Compound; Symmetry; Case; Method; Remark; Result
gamma′-Ni3Al; Pm-3m; -; PBEsol+DMFT; -; "largest lasting moment of a d shell in the paramagnet 0.151 μB; largest instantaneous moment of a d shell 0.999 μB"
K4RuN6O12; R-3; neutral O vacancy (4-fold site), 46-atom cell; HSEsol; -; "calculated widest gap near the Fermi level 2.530 eV; calculated gap between filled and empty levels 2.530 eV"
MoCrC; P3m1; -; DFT (PBEsol); -; "lattice constant a 2.925 Å; lattice constant c 4.423 Å; density 8.105 g/cm³; mean distance to the nearest neighbour 1.999 Å; shortest distance between two atoms 1.950 Å"
TlTe; No. 15; lead dopant on a thallium site (Pb_Tl), 1 of 16 replaced; hybrid DFT (HSE06); -; substitution energy -0.37 eV
KBiSTe; No. 160; -; DFT (PBEsol); -; "shear modulus (Hill average) 18.73 GPa; Young's modulus (Hill average) 47.31 GPa; elastic constant C11 64.03 GPa; elastic constant C12 19.42 GPa; elastic constant C13 21.00 GPa"
InBiSe2(11-20) slab; No. 160; 8.4 Å thick layer; hybrid DFT (HSE06); -; electron affinity 3.23 eV
Hf3W2Ti3Si8; No. 6; -; hybrid DFT (HSE06); -; density of states within about 0.4 eV of the Fermi level 0.383 states/eV per atom
In3GaPSb3; P1; Sn substituting for P, 1 in 4; hybrid DFT (HSE06); -; substitution energy 1.31 eV
Cd2Zn3STe4(11-20) slab; No. 160; 4.3 Å thick layer; PET-OMAD-S (machine-learned potential); -; surface energy 0.18 J/m²
MgNb2Ir3; No. 123; -; r2SCAN+SOC; doubtful: it includes the strain energy of another functional's geometry; energy of formation -0.54 eV per atom
Mg4In2N; No. 141; -; DFT (r2SCAN); -; density of states within about 0.4 eV of the Fermi level 0.157 states/eV per atom
NaIBr2; No. 194; selenium dopant on a bromine site (Se_Br), 1 of 16 replaced; DFT (r2SCAN); -; "lattice constant a 4.530 Å; lattice constant c 16.71 Å; mean distance from the doped site to its 4 nearest neighbours 2.888 Å; change in volume per atom -0.699 %"